Within PBEsol, Al2As3Ga3Sb2 (#8) is found to have a shear modulus (Hill average) of 36.37 GPa, a Young's modulus (Hill average) of 91.33 GPa, a highest zone-centre vibration of the computed cell of 348.1 cm⁻¹, an energy of mixing from Al5Sb2As3 and Ga5Sb2As3 in the Cm structure of -5.356 meV/atom, a Poisson's ratio (Hill average) of 0.256 and a Vickers hardness (empirical estimate) of 5.492 GPa.
Within PBEsol, Al2Cu2Se5Zn (#8) is found to have a lowest optical phonon at the zone centre (negative if imaginary) of 47.22 cm⁻¹.